DFT results

At the HSE06 level, interstitial hydrogen near the SiO2-on-Si0.5Ge0.5(001) interface, Si0.5Ge0.5 strained to Si (amorphous SiO2 layer, 1.1 Å away from interface 2, bonded to 1 oxygen when the charge is +1 and to 1 silicon when it is -1) (remark: one site in one model; its rebonding leaves an atom further out short of a bond; this method missed its lab check; includes rebonding) shows a trap energy ET − Ev in Si0.5Ge0.5 band-edge reference, vertical transition 0 → -1 of 0.65 eV, a reorganization energy in the final charge state, q = 0 → -1 of 0.35 eV and a total mass-weighted displacement, 0/-1 of 3.9 amu^½ Å.